Simulation summary

1. CdZnBr4, sheet: DFT (PBEsol) calculated band gap 3.40 eV
2. ScInO3 (R3c), +1% biaxial strain in the (10-10) plane, other dimensions held: r2SCAN meta-GGA energy relative to the unstrained cell 2.977 meV/atom, mean in-plane stress, positive in tension 3.820 GPa